Calculated properties

| Compound | Space group | Theory | Result |
|---|---|---|---|
| BiMn2O6 | P-31m | r²SCAN+U, harmonic | lowest ω_opt(Γ) (r2SCAN+U, < 0 if imaginary) 136 1/cm; r2SCAN+U maximum zone-center phonon frequency without the nonanalytic correction 638 1/cm; lowest phonon frequency at cell-doubling wave vectors (r2SCAN+U, negative if imaginary) 70 1/cm; lowest phonon frequency ω_min in r2SCAN+U (negative if imaginary, otherwise set to 0) 0 1/cm; highest r2SCAN+U phonon frequency 658 1/cm; average vibrational frequency from r2SCAN with a Hubbard U correction 379 1/cm |
| Ba2FeO4 | I4/mmm | r²SCAN+U, harmonic | lowest ω_opt(Γ) (r2SCAN+U, < 0 if imaginary) 100 1/cm; r2SCAN+U maximum zone-center phonon frequency without the nonanalytic correction 464 1/cm; lowest phonon frequency at cell-doubling wave vectors (r2SCAN+U, negative if imaginary) -445 1/cm; lowest phonon frequency ω_min in r2SCAN+U (negative if imaginary, otherwise set to 0) -445 1/cm; highest r2SCAN+U phonon frequency 543 1/cm |